HSE06+D3(BJ) predicts that a selenium vacancy with an added fluorine atom near the interface of amorphous Al₂O₃ on monolayer WSe₂ (at a depth of 1.6 Å in single-layer WSe₂ from interface 1) (remark: one site in one model; not checked against measurements) has a binding energy (positive if bound) relative to interstitial F 0.1 Å into the amorphous Al2O3 (Fermi level at the CBM of monolayer WSe2) of 0.67 eV.